According to vdW-DF2, Hf(NEtMe)4 adsorbed on bare Ti(0001) (molecular adsorbate, areal density 0.64 nm⁻²) (remark: at best metastable, as a reacted form is lower in r2SCAN+rVV10) has a shortest bond from adsorbate Hf to surface Ti of 3.04 Å.